DFT results

Crystal & Symmetry & Case & Method & Remark & Result & experimental value \\
\hline
yttrium tantalate (YTaO$_{4}$) & P-4m2 & at the lattice parameters of BiTaO$_{4}$ & PBE0@PBE & - & calculated band gap 5.13 eV & YTaO4 (phase not stated): optical gap 5.1 eV (undoped, absorption and luminescence spectra) \\
Sc$_{2}$VPO$_{8}$ & I-4m2 & at 3 GPa & DFT-PBEsol & - & volume 10.9 Å³/atom & - \\
Cs$_{2}$TlAlCl$_{6}$ & Fm-3m & at the lattice parameters of Cs$_{2}$TlRhCl$_{6}$ & vdW-DF2 & - & shear modulus (Hill average) 9.86 GPa; Young's modulus (Hill average) 26.67 GPa; elastic constant C11 59.20 GPa; elastic constant C12 15.44 GPa; elastic constant C44 5.40 GPa & - \\
Ca$_{3}$Ag$_{2}$Al & P4/mmm & - & DFT-PBEsol & - & density of states within about 0.2 eV of the Fermi level 0.659 states/eV per atom & - \\
cobalt pyrophosphate (Co$_{2}$P$_{2}$O$_{7}$) & P2$_{1}$/c & - & PBEsol+DMFT & - & largest lasting moment of a d shell in the paramagnet 2.907 μB; largest instantaneous moment of a d shell 2.924 μB & - \\
Ga4N2AsSb & P3m1 & - & LAK & - & energy of formation -0.13 eV/atom & - \\
Ba4GeBr10 & I4/m & - & DFT-HSE06 & - & volume 36.2 Å³/atom & - \\
TlHO & P-1 & on the lattice of InHO & rev-vdW-DF2 & - & mean distance to the nearest neighbour 1.722 Å; mean distance from the Tl site to its 3 nearest neighbours 2.205 Å & - \\
MnCo2 & Fd-3m & on the lattice of TiCo2 & PET-OMat-S (machine-learned potential) & - & bulk modulus 161 GPa & - \\
Pb$_{2}$Cd$_{2}$SSe$_{3}$ & R3m & - & DFT-HSE06 & - & lattice constant a 4.308 Å; lattice constant c 48.73 Å; density 5.778 g/cm³; mean distance to the nearest neighbour 2.724 Å & - \\
Hg$_{3}$ZnSe$_{2}$Te$_{2}$ & R3m & - & Stillinger-Weber (force field) & without LO-TO splitting & top optical phonon 295 cm-1 & - \\
Cs3SO4Br & P-43m & - & MGGAC & - & mean electron mass 0.54 m_e & - \\